{"compound": "HfZr3Ga2", "space_group": "No. 42", "method": "DFT-r2SCAN", "density of states within about 0.4 eV of the Fermi energy [states/eV per atom]": 0.894, "excess enthalpy over a mechanical mixture of I4/mcm Zr2Ga and I4/mcm Hf2Ga [meV per atom]": 2.320}
{"compound": "In2PAs", "space_group": "I-42d", "system": "(110) surface, 17.2 Å film", "method": "DFT-PBE", "VBM depth below vacuum [eV]": 4.99}